First-principles data

Formula; Symmetry; System; Functional; Result
InGeTe3; P-31m; start: r²SCAN; G₀W₀@r2SCAN; "lowest direct r2SCAN+G0W0 bandgap 1.39 eV; lowest direct bandgap relative to the fundamental bandgap (one-shot GW from r2SCAN) 0.24 eV"
ScTeI7; P6_3/mmc; -; r2SCAN+rVV10; formation energy per atom -0.53 eV/atom